Computed values

* gas-phase dissociation GaH2(OtBu) → GaH2 + OtBu: ωB97M-V//ωB97X-D3(BJ) (remark: not checked against measurements) bond dissociation energy at 0 K 4.03 eV
* (0001)-oriented 4H-SiC bearing a single OH on every first-layer Si, following ligand exchange of OH for Cl at an areal density of 1.0 × 10¹⁴ cm⁻², reaction OH(surface) + 1/2 Cl2(g) → Cl(surface) + 1/2 O2(g) + 1/2 H2(g), surface unit cell of 0.98 nm²: r²SCAN+rVV10 (remark: this method missed its lab check on metals; on the hexagonally stacked one of this polytype's two terraces; the starting surface has a lower form) avg. reaction energy, zero to current coverage 1.92 eV
* gas-phase reaction Sn(NEt2)4 + NH3 → Sn(NH2)(NEt2)3 + HNEt2: transition-state theory on ωB97M-V//PBE0-D3(BJ) (remark: not checked against measurements; the barrier from the reactants' complex may be much higher) log10 of the pseudo-first-order rate constant in s⁻¹ at 100 Pa of co-reactant and 200 °C -3.3, log10 of the pseudo-first-order rate constant in s⁻¹ at 100 Pa of co-reactant and 300 °C -2.4, log10 of the pseudo-first-order rate constant in s⁻¹ at 100 Pa of co-reactant and 400 °C -1.8
* SiO2(101) surface (α-cristobalite) bearing 4.9 OH/nm² as single silanols, reaction O-GaEt2* + H2O + H2O → O-GaEt(OH)* + C2H6 + H2O (co-reactant's ligand exchange; following O-H* + GaEt3 → O-GaEt2* + C2H6; the grafted Ga is bonded to one O and one OH of the surface), surface cell area 1.63 nm²: r²SCAN+rVV10 (remark: not checked against measurements) binding energy of both co-adsorbed molecules before reaction, negative if bound -1.53 eV, reaction energy with both reactants and products at infinite separation -0.69 eV, E(separated products, best site found) − E(separated reactants) -1.19 eV, reaction energy ΔE, separated reactants → adsorbed products (before desorption) -1.17 eV, overall ΔE for desorbing the two volatile by-products 0.48 eV
* SnO2 (tetragonal, P42/mnm) with 3.12% Si occupancy of the Sn site (8.6×10²⁰ cm⁻³), neutral dopants arranged periodically, fixed undoped r2SCAN cell, without spin-orbit interaction: LAK on r²SCAN geometries (remark: not checked against measurements) folding-corrected conduction band slope dE/dk relative to the undoped band's, at the energy one electron per dopant would fill up to 1, spectral weight retained by the unfolded CB at the energy that one electron per dopant would fill it to 99 %, Si-derived fraction of the conduction band (CB) at the nominal Fermi level for one electron per impurity 0.7 %, conduction-band character from the original atom on the dopant site before substitution, at the one-electron-per-dopant Fermi level 1.8 %
* gas-phase DEA reaction ReOCl3 + e⁻ → ReCl3⁻ + O: CCSD(T)//ωB97X-D3(BJ) (remark: not checked against measurements; a large triples correction; a ground state's spin is unsure) 0 K thermochemical threshold energy 3.75 eV
* Ar–Pt pair (neutral atoms, isolated), most stable electronic state found, E = 0 for the dissociated atoms: scalar-relativistic ωB97M-V (remark: not checked against measurements) E_int at R = 0.3 Å 8116.0 eV, E_int at R = 0.35 Å 5451.5 eV, E_int at R = 0.4 Å 3772.3 eV, E_int at R = 0.45 Å 2664.4 eV, E_int at R = 0.5 Å 1926.8 eV, E_int at R = 0.6 Å 1077.7 eV
* hafnium disilicide (Cmcm), 0.2 at% Hf above stoichiometry: PBEsol + dilute-defect thermodynamics (remark: the same calculation in r2SCAN missed its lab check on diffusion in compounds; a lower path may exist) apparent activation energy of b-axis diffusion at 300 °C, Hf vacancy mechanism, formation plus migration 8.97 eV, E_a^eff (Hf_i, b axis, 300 °C), formation + migration 8.71 eV
* reaction of [In(H2O)6]³⁺ with C4H4NO2⁻ in water to give [In(C4H4NO2)(H2O)5]²⁺ and H2O, ligand, in any protonation state: succinimidate: r²SCAN-D4/SMD//B3LYP-D4 with 12 explicit outer waters (remark: the same calculation in ωB97M-V/SMD missed its lab check; the method's mean absolute error on like measurements is 1.9 log units; a structure keeps a stray imaginary mode) log10 of the association constant at 25 °C 9.6
* Ta(110) with one Ta atom 2.2 Å below the surface replaced by Ge: RPBE on rescaled rev-vdW-DF2 geometries (remark: the same calculation in rev-vdW-DF2 missed its lab check on pure metals) substitution energy E_sub (Ge on the Ta site, elemental solid reference states) 0.07 eV, energy of segregation from the corresponding site 4.6 Å deep to this site (negative if favorable) 0.36 eV
* one zinc atom incorporated on the nickel sublattice of NiSi at 0.1 Å below the Ni/Si-terminated (010) face, c > a > b cell setting, Zn does not stay on the site when relaxed: r²SCAN+rVV10 on rescaled rev-vdW-DF2 geometries (remark: the same calculation in rev-vdW-DF2 missed its lab check on pure metals) formation energy of substitutional Zn on the Ni site, referenced to solid Zn and ferromagnetic solid Ni 0.53 eV, energy of segregation from the corresponding site 5.0 Å deep to this site (negative if favorable) -1.60 eV
* amorphous Ga2O3, O atom (bonded to 3 Ga; 2.56 Å from the defect) at interstitial H (charge +1; as a hydroxyl; nearest metals Ga at 2.2 Å, Ga at 2.3 Å, Ga at 2.6 Å, Ga at 2.9 Å and Ga at 2.9 Å): r2SCAN meta-GGA (remark: not checked against measurements; a learned potential made the glass; includes a lasting rearrangement of the glass; without the cell's charged background, about 0.2 eV higher per unit of positive charge; with the core hole its sign may differ) initial-state O 1s core-level binding energy shift relative to the O average in the defect-free film -0.48 eV, change in the atom's initial-state O 1s binding energy on introducing the defect -0.07 eV
* gaseous ZnMe(OAc), name: (acetato)(methyl)zinc: r²SCAN-D4//ωB97X-D3(BJ) (remark: not checked against measurements) ionisation energy (vertical) 9.72 eV, adiabatic IP 9.36 eV
* cobalt disilicide (Fm-3m), freestanding 0.38 nm (110) film, 2 ML thick: r2SCAN meta-GGA relaxed interlayer distance between layers 1 and 2 from the top 1.811 angstrom
* amorphous Si3N4 with 4.3 NH2 and 4.3 NH per nm², carrying the product of Mo(PhEt)2 → Mo(PhEt)* + PhEt, H2 adsorbed, 1.16 nm² surface unit cell: transition-state theory on rev-vdW-DF2//r²SCAN+rVV10 (remark: not checked against measurements; one patch of a glass that a learned potential made; the precursor's own reaction is doubtful; the slab has a lower form) log10 of the molecular desorption rate constant in s⁻¹ at 150 °C 12.9, log10 of the molecular desorption rate constant in s⁻¹ at 250 °C 13.0, log10 of the molecular desorption rate constant in s⁻¹ at 350 °C 13.0, log10 of the molecular desorption rate constant in s⁻¹ at 450 °C 13.0
* the gas-phase dissociation LuCl2 → LuCl + Cl: r²SCAN-D4//ωB97X-D3(BJ) (remark: not checked against measurements) bond dissociation energy at 0 K 4.86 eV